Calculated properties

CeCrZrO6 in P42nm, no. 102 / r²SCAN+U / mean electron mass: 6.90 m_e
SrAcGa3 in Cmcm / r2SCAN meta-GGA / wavelength (dip in reflectance): 490 nm / reflectance (dip in reflectance): 43 %
RbGeBr2F in P21/m / r²SCAN+rVV10 / energy of formation: -1.63 eV/atom
YScIn in I4mm, no. 107 / r2SCAN meta-GGA / mean Bader charge (In): -1.69 e
C10H12Cl2N4O2Zn in P-1, no. 2 / r²SCAN+rVV10 / distance to the next valence band: 0.00 eV
Tb5S7 in C2/m / r2SCAN meta-GGA / electrons per atom (filled shells, Tb 5d): 1.9 / electrons per atom (filled shells, S 3p): 4.7 / band centre from the Fermi level (filled shells, S 3p): -4.36 eV
RuOF in P42/m, no. 84 / r2SCAN meta-GGA / shear modulus: 53.2 GPa / Young's modulus: 145 GPa / Poisson ratio: 0.36 / density: 6.53 g/cm³ / hydrostatic bulk modulus: 174 GPa / universal anisotropy index: 3.8
FePd3Pt2 in Cmmm / r2SCAN meta-GGA / permittivity at 633 nm (ε1): -16 / permittivity at 633 nm (ε2): 27